Calculations on Ba2CaMg3F12 in R-3m with r2SCAN shifted to the HSE06 gap yield an ordinary refractive index at 589 nm of 1.47 and a refractive index along the c axis at 589 nm of 1.48.